* luzonite Ga3AlAs4 (P-43m), Rh on Ga's site, an ordered alloy: DFT (r2SCAN) shortest Rh–As separation, defect charge +2 2.39 angstrom, off-center displacement of Rh (charge state +2) 0.02 angstrom, shortest Rh–As separation, defect charge +1 2.40 angstrom, off-center displacement of Rh (charge state +1) 0.09 angstrom, shortest Rh–As separation, defect charge -2 2.40 angstrom, off-center displacement of Rh (charge state -2) 0.20 angstrom